First-principles data

Crystal & Symmetry & Case & Theory & Remark & Substitution energy [eV] \\
\hline
In2AlBP4 & Amm2 & Ga substituting for Al, 1 in 4 & HSE06 & doubtful: it includes the strain energy of another functional's geometry & 0.46 \\
monoclinic Al6 Hf1 Mg1 N8 & No. 12 & In at the Al position (site 1 of 3), 1 in every 12 substituted & BEEF-vdW & - & 4.62 \\
2H-NbS2 & P63/mmc & Y substituting for Nb, 1 in 8 & rev-vdW-DF2 & doubtful: it includes the strain energy of another functional's geometry & -0.01 \\
YInO3 & Pnma & Ga substituting for In, 1 in 8 & LDA & doubtful: it includes the strain energy of another functional's geometry & -0.89 \\
layered LiNbO2 & - & Cu at the Nb position, 1 in every 8 substituted & HSE06 & doubtful: it includes the strain energy of another functional's geometry & 5.56 \\
orthorhombic Cd1 S3 Se1 Zn3 & No. 28 & Cu at the Cd position, 1 in every 4 substituted & PBEsol & - & 1.21 \\
Nb2C & Pnma & Si substituting for C, 1 in 8 & MACE-MPA-0 (machine-learned potential) & - & 2.67 \\
bcc Fe & - & substitutional W impurity, 1 in every 32 substituted & PET-OMat-S (machine-learned potential) & - & 0.08 \\